Computed values

BLYP predicts that B2 RuAl (Pm-3m) has a bulk modulus of 176 GPa. Experiment gives RuAl (Pm-3m) a bulk modulus of 208 GPa.